Calculated properties

metal-insulator-metal stack (amorphous Al2O3, Mo(110) electrodes, O excess of 6.2 atoms/nm²), Mo vacancy (0.3 Å outside the electrode's outer plane; nearest its centre are O at 2.5 Å, O at 2.5 Å and O at 2.6 Å) in a stack
functional: PBEsol on r2SCAN geometries
remark: atoms' shifts narrowly missed their lab check; one small model of the interface; the stack has a lower, rebuilt form
mean initial-state Mo 3d core-electron binding energy shift (ΔCEBE) induced by the defect on 2 atoms lying 2.9 Å from its centre: -0.09 eV
defect-induced initial-state ΔEB(Mo 3d) for one atom at a distance of 3.0 Å from the defect center: -0.09 eV
defect-induced initial-state ΔEB(Al 2p) for one atom at a distance of 3.2 Å from the defect center: -0.39 eV
defect-induced ΔEB(Mo 3d) (initial state, averaged over 3 atoms 3.3 Å from the defect center, lower of 2 distinct values there): -0.10 eV
initial-state Mo 3d core-level shift (CLS) in binding energy due to the defect for a single atom at 3.3 Å from its centre (higher in value of 2 inequivalent sites there): -0.01 eV
defect-induced initial-state ΔEB(O 1s) for one atom at a distance of 3.5 Å from the defect center: -0.14 eV